Calculated properties

Formula & Space group & System & Method & Remark & Result & experiment \\
\hline
Hf2SnSiO8 & I-4m2 & - & LAK & - & volume 12.0 Å³/atom & - \\
(0 0 1)-oriented monoclinic Ag$_{2}$Al$_{3}$ surface & C2/m, #12 & 5.0-Å-thick slab & r2SCAN & - & work function 4.37 eV & - \\
rhombohedral YScAl$_{2}$N$_{4}$ & R$\bar{3}$m, #166 & - & PBEsol & - & lattice constant a 3.112 Å; lattice constant c 30.05 Å & - \\
monoclinic ordered KTa$_{0.5}$Nb$_{0.5}$O$_{3}$ & Pm, #6 & Ti$_{\mathrm{Ta}}$, 1 out of 4 & PBEsol & - & lattice constant a 4.007 Å; lattice constant b 3.970 Å; lattice constant c 7.968 Å; mean distance from the doped site to its 6 nearest neighbours 1.993 Å; change in volume per atom -0.453 % & - \\
trigonal ordered Hf$_{0.5}$Zr$_{0.5}$N & P$\bar{3}$m1, #164 & Bi$_{\mathrm{Zr}}$, 1 out of 8 & LAK & - & density of states within about 0.4 eV of the Fermi level 0.237 states/eV per atom & - \\
TaWC & P3m1 & (11-20) surface, 4.6 Å film & PBEsol & - & mean distance to the nearest neighbour 2.073 Å; distance between the film's outermost nuclei 3.072 Å; shortest distance between two atoms 2.038 Å & - \\
(0 0 1)-oriented orthorhombic ordered Zr$_{0.2}$Ti$_{0.8}$N surface & Immm, #71 & 22.9-Å-thick slab & r2SCAN & doubtful: it includes the strain energy of another functional's geometry & surface energy 2.85 J/m2 & - \\
trigonal Ga$_{2}$AlPSb$_{2}$ & P3m1, #156 & Al$_{\mathrm{Sb}}^{0}$ (next to 1 Al and 3 Ga), 24-atom supercell, referenced to the pure elements & PBEsol & - & formation energy 1.61 eV & - \\
tetragonal ordered Cs$_{0.25}$K$_{0.75}$Cl$_{0.5}$I$_{0.5}$ & I4/mmm, #139 & - & PET-OMAD-S (machine-learned potential) & - & formation energy -1.75 eV/atom & - \\
Sc$_{2}$GaN$_{3}$ & - & (10$\bar{1}$0)-oriented film, ≈8-Å-thick layer, film plane {211} in the underlying cubic frame & PBEsol & - & lattice constant a 3.128 Å; lattice constant b 7.503 Å; mean distance to the nearest neighbour 2.018 Å; height between the outermost atoms 7.044 Å & - \\
orthorhombic GeSe & - & - & RPBE & - & mean electron effective mass 0.21 m_e & - \\
(1 0 0)-oriented orthorhombic MnP surface & Pnma, #62 & 10.4-Å-thick slab & r2SCAN & doubtful: it includes the strain energy of another functional's geometry & surface energy 2.75 J/m2 & - \\
(10$\bar{1}$1)-oriented trigonal PtNi$_{2}$ surface & P$\bar{3}$m1, #164 & 8.5-Å-thick slab & PBE & - & net magnetic moment 0.58 μB/atom & - \\
rhombohedral ordered Sn$_{0.375}$Si$_{0.625}$ & R3m, #160 & Sb$_{\mathrm{Sn}}$ (site 1 of 3), 16.7% Sb-doped, under +1.6% (0001) epitaxial strain & revPBE & - & density of states within about 0.4 eV of the Fermi level 0.224 states/eV per atom & - \\
(10$\bar{1}$0)-oriented wurtzite GaAs surface & - & 10.4-Å-thick slab & HSE06@PBE & - & computed band gap 1.61 eV & bulk GaAs (F-43m): band gap 1.42 eV (300 K, bulk) \\
rhombohedral ordered Sc$_{0.4}$In$_{0.2}$Al$_{0.4}$N & R3m, #160 & Ge$_{\mathrm{In}}$, 1 out of 4 & PBEsol & - & substitution energy 0.21 eV & - \\
Hg4Te3Se & P-43m & Sb substituting for Se, 1 in 4 & r2SCAN & doubtful & substitution energy 0.87 eV & - \\
rhombohedral Mg$_{3}$AlSi$_{8}$ & R$\bar{3}$m, #166 & - & PBEsol & - & density 2.419 g/cm³; mean distance to the nearest neighbour 2.505 Å; lattice constant a 7.387 Å; lattice constant c 14.14 Å; mean distance from Mg to its 8 nearest neighbours 2.831 Å; mean distance from Al to its 8 nearest neighbours 2.819 Å & - \\
Hf2CoAuSn2 & R3m & Pt substituting for Co, 1 in 4 & PBEsol & doubtful: the cells may be in different spin or electronic states, so their differences needn't come from the stated change & net spin moment of the cell 0.228 μB; largest spin moment on one atom 0.047 μB & - \\
VSnO4 & Cmmm & (100) surface, 6.5 Å film & SevenNet-l3i5 (machine-learned potential) & - & surface energy 0.79 J/m2 & - \\
(0 1 0)-oriented orthorhombic Ga$_{2}$AlSbAs$_{2}$ surface & Imm2, #44 & 18.8-Å-thick slab & PBE & - & surface energy 0.55 J/m2 & - \\
cubic ordered Ba$_{0.5}$Sr$_{0.5}$Zr$_{0.5}$Ti$_{0.5}$O$_{3}$ & F$\bar{4}$3m, #216 & - & r2SCAN & doubtful & hole mass (harmonic mean over directions) 1.217 m_e & - \\
(1 0 0)-oriented orthorhombic ordered Sn$_{0.5}$Ge$_{0.5}$O$_{2}$ surface & Cmmm, #65 & 13.1-Å-thick slab & RPBE & doubtful: it includes the strain energy of another functional's geometry & surface energy 0.75 J/m2 & - \\
orthorhombic ordered Sc$_{0.6}$In$_{0.4}$N & Immm, #71 & - & PBEsol & - & bulk modulus 199 GPa & - \\